r²SCAN+rVV10 run on triclinic Te2O2I7Br (P1) finished: incompressibility = 11 GPa
PBEsol run on tetragonal MoFeIr2 intermetallic (I-4m2) finished: incompressibility = 343 GPa
N12 run on tetragonal TaNbWZn intermetallic (I4/mmm) finished: incompressibility = 196 GPa
PBEsol run on orthorhombic Ta3Mo5 intermetallic (Amm2) finished: incompressibility = 254 GPa
PET-OMat-S+D3(BJ) (machine-learned potential) run on hexagonal AsTeBr (P63mc) finished: incompressibility = 25 GPa
HSE06 run on tetragonal TiCo3Ga4 intermetallic (P4/mmm) finished: incompressibility = 174 GPa
rVV10 run on triclinic ZrTiS4Br3Cl (P1) finished: incompressibility = 25 GPa
LDA run on trigonal MgYAlPb2 intermetallic (P3m1) finished: incompressibility = 57 GPa
PET-OMat-S (machine-learned potential) run on Hf4InPtN2 (P-6m2) finished: incompressibility = 160 GPa
PET-OMat-S (machine-learned potential) run on triclinic Hg4AsP7 (P1) finished: incompressibility = 51 GPa
PET-MAD-S 1.6 (machine-learned potential) run on triclinic CuAgZnSiSTe3 (P1) finished: incompressibility = 56 GPa
PBEsol run on rhombohedral barium rhodium silicide BaRhSi2 (R-3m) finished: incompressibility = 88 GPa